Simulation summary

- clean Al(110), recoil ejection of Al from the surface, kick along the outward normal to the Al atom, which has 11 Al-Al bonds to the surface and lies 1.28 Å below the highest atom, 0.90 nm² cell at 0 K: r2SCAN molecular dynamics (remark: this method missed its lab check on differences between elements' cohesive energies; it passes close to another atom; from the kinematics of one elastic head-on hit from behind, so not a sputtering threshold) minimum He ion energy to give the threshold recoil 11.7 eV, minimum Ne ion energy to give the threshold recoil 5.38 eV, minimum Ar ion energy to give the threshold recoil 5.47 eV, minimum Kr ion energy to give the threshold recoil 7.14 eV, minimum Xe ion energy to give the threshold recoil 9.31 eV, minimum electron energy to give the threshold recoil 61.1 keV
- bare Ge(100), with buckled dimers (p(2×2)), recoil ejection of Ge from the surface, kick 50° from the outward normal at a random open azimuth to the Ge atom, which has 3 Ge-Ge bonds to the surface and is outermost, 1.28 nm² cell at 0 K: r2SCAN molecular dynamics (remark: this method missed its lab check on differences between elements' cohesive energies; a weaker kick sends it skimming sideways, and might free it in the end; from the kinematics of one elastic head-on hit from behind, so not a sputtering threshold) minimum He ion energy to give the threshold recoil 53.8 eV, minimum Ne ion energy to give the threshold recoil 15.7 eV, minimum Ar ion energy to give the threshold recoil 11.6 eV, minimum Kr ion energy to give the threshold recoil 10.7 eV, minimum Xe ion energy to give the threshold recoil 11.6 eV, minimum electron energy to give the threshold recoil 277 keV
- fluorinated monoclinic HfO2(001), with 7.6 bridging F per nm², recoil ejection of Hf from the surface, kick 50° from the outward normal at a random open azimuth to the Hf atom, which has 4 Hf-O and 2 Hf-F bonds to the surface and lies 1.13 Å below the highest atom, 1.06 nm² cell at 0 K: r2SCAN molecular dynamics (remark: not checked against measurements; may be off, as the trajectory didn't conserve energy well; it probably has to squeeze past another atom; a weaker kick sends it skimming sideways, and might free it in the end; from the kinematics of one elastic head-on hit from behind, so not a sputtering threshold) minimum He ion energy to give the threshold recoil 403 eV, minimum Ne ion energy to give the threshold recoil 94.8 eV, minimum Ar ion energy to give the threshold recoil 57.9 eV, minimum Kr ion energy to give the threshold recoil 39.8 eV, minimum Xe ion energy to give the threshold recoil 35.4 eV, minimum electron energy to give the threshold recoil 1260 keV
- H/Si(111) (initially one H atop each surface Si) with 0.9 × 10¹⁴ cm⁻² of added HCl, recoil ejection of H from the surface, kick along the outward normal to the H atom, which has 1 H-Si bond to the surface and is outermost, 1.15 nm² cell at 0 K: r2SCAN molecular dynamics (remark: this method missed its lab check on differences between elements' cohesive energies; from the kinematics of one elastic head-on hit from behind, so not a sputtering threshold) minimum He ion energy to give the threshold recoil 5.44 eV, minimum Ne ion energy to give the threshold recoil 19.3 eV, minimum Ar ion energy to give the threshold recoil 36.4 eV, minimum Kr ion energy to give the threshold recoil 74.5 eV, minimum Xe ion energy to give the threshold recoil 116 eV, minimum electron energy to give the threshold recoil 1.61 keV
- initially bare Mo(110), then modified (added S: 3.6 per nm²), recoil ejection of Mo from the surface, kick along the outward normal to the Mo atom, which has 10 Mo-Mo and 1 Mo-S bonds to the surface and lies 1.68 Å below the highest atom, 0.84 nm² cell at 0 K: r2SCAN molecular dynamics (remark: this method missed its lab check on differences between elements' cohesive energies; it probably has to squeeze past another atom; from the kinematics of one elastic head-on hit from behind, so not a sputtering threshold) minimum He ion energy to give the threshold recoil 50.0 eV, minimum Ne ion energy to give the threshold recoil 13.4 eV, minimum Ar ion energy to give the threshold recoil 9.26 eV, minimum Kr ion energy to give the threshold recoil 7.72 eV, minimum Xe ion energy to give the threshold recoil 7.88 eV, minimum electron energy to give the threshold recoil 267 keV
- initially bare cubic TaN(100), then modified (N replaced by 3 F: 2.6 per nm²), recoil ejection of F from the surface, kick along the outward normal to the F atom, which has 1 F-Ta bond to the surface and is outermost, 0.77 nm² cell at 0 K: r2SCAN molecular dynamics (remark: not checked against measurements; the fragment may still share charge with the slab where its flight was stopped; r2SCAN probably overstates the slab's magnetism; from the kinematics of one elastic head-on hit from behind, so not a sputtering threshold) minimum He ion energy to give the threshold recoil 10.9 eV, minimum Ne ion energy to give the threshold recoil 6.29 eV, minimum Ar ion energy to give the threshold recoil 7.19 eV, minimum Kr ion energy to give the threshold recoil 10.4 eV, minimum Xe ion energy to give the threshold recoil 14.2 eV, minimum electron energy to give the threshold recoil 51.8 keV
- clean Cu(111) + 13.7 N/nm², recoil ejection of N from the surface, kick along the outward normal to the N atom, which has 4 N-Cu bonds to the surface and is outermost, 0.66 nm² cell at 0 K: r2SCAN molecular dynamics (remark: this method missed its lab check on differences between elements' cohesive energies; may be off, as the trajectory didn't conserve energy well; from the kinematics of one elastic head-on hit from behind, so not a sputtering threshold) minimum He ion energy to give the threshold recoil 8.83 eV, minimum Ne ion energy to give the threshold recoil 6.31 eV, minimum Ar ion energy to give the threshold recoil 7.94 eV, minimum Kr ion energy to give the threshold recoil 12.4 eV, minimum Xe ion energy to give the threshold recoil 17.5 eV, minimum electron energy to give the threshold recoil 37.6 keV
- originally bare monoclinic ZrO2(-111) on which O has been replaced by 2 F at 3.0 per nm², recoil ejection of Zr from the surface, kick along the outward normal to the Zr atom, which has 4 Zr-O and 3 Zr-F bonds to the surface and lies 1.76 Å below the highest atom, 1.33 nm² cell at 0 K: r2SCAN molecular dynamics (remark: not checked against measurements; may be off, as the trajectory didn't conserve energy well; the free atom's calculated spin isn't the real one's; it passes close to another atom; a weaker kick sends it skimming sideways, and might free it in the end; from the kinematics of one elastic head-on hit from behind, so not a sputtering threshold) minimum He ion energy to give the threshold recoil 122 eV, minimum Ne ion energy to give the threshold recoil 33.0 eV, minimum Ar ion energy to give the threshold recoil 23.1 eV, minimum Kr ion energy to give the threshold recoil 19.6 eV, minimum Xe ion energy to give the threshold recoil 20.3 eV, minimum electron energy to give the threshold recoil 535 keV